Sc₅TiRh₆ [Cmmm] was studied in r²SCAN, where its absorption of a small sphere in water (400 to 700 nm) equals 18 μm²/μm³ and its absorption of a small sphere in water (700 to 1350 nm) equals 6.1 μm²/μm³.